compound & symmetry & case & theory & remark & result \\
\hline
monoclinic HfTiZnN & P2/m & (1+1) SL & PET-OMAD-S (machine-learned potential) & - & bulk modulus B$_0$ 140 GPa \\
tetragonal YSiGe & I-4m2 & (1+1) SL & HSE & - & density of electronic states g(E) within roughly 0.4 eV on either side of the Fermi level 0.306 states/eV per atom \\
tetragonal Fe$_2$Pt$_3$Ni & P4/mmm & - & AM05 & doubtful: it includes the strain energy of another functional's geometry & formation energy -0.16 eV atom⁻¹ \\
rhombohedral V$_2$Ru$_3$Ir$_3$ & R-3m & (2+2) SL & SOGGA & - & atomic volume 13.4 Å^3/atom \\
rhombohedral Zn$_2$Cd$_2$SeTe$_3$ & R3m & (4+4) SL & Stillinger-Weber (force field) & - & atomic volume 29.5 Å^3/atom \\
monoclinic Sr$_2$CeZrN$_4$ & P2/m & (1+1) SL & HSE & - & theoretical density 6.146 g/cc; average nearest-neighbor distance ⟨d$_{NN}$⟩ 2.395 Å; a 6.036 Å; b lattice parameter 3.489 Å; lattice parameter c 6.262 Å; angle β between the conventional lattice vectors a and c 108.6 ° \\
WRh2Ni & I4/mmm & - & TASK & - & density of electronic states g(E) within roughly 0.4 eV on either side of the Fermi level 0.848 states/eV per atom \\
cubic AuSn$_2$ & Fm-3m & - & vdW-DF3-opt2 & - & density of electronic states g(E) within roughly 0.4 eV on either side of the Fermi level 0.519 states/eV per atom \\
LaYN2 & P4/mmm & 1 + 1 superlattice & r²SCAN & - & theoretical density 6.343 g/cc; average nearest-neighbor distance ⟨d$_{NN}$⟩ 2.556 Å; a 3.619 Å; lattice parameter c 5.113 Å; average distance from La to its 6 nearest neighbors 2.558 Å; average distance from Y to its 6 nearest neighbors 2.558 Å \\
orthorhombic SrAuPb$_2$ & Cmcm & - & r²SCAN & - & density of electronic states g(E) within roughly 0.4 eV on either side of the Fermi level 0.386 states/eV per atom \\
monoclinic Hg$_2$ZnCdS$_4$ & Pm & (2+2) SL & PET-MAD-S 1.6 (machine-learned potential) & - & formation energy -0.56 eV atom⁻¹ \\
Ti2CuZn3 & R-3m & - & HSE & - & theoretical E$_{gap}$ 0.00 eV \\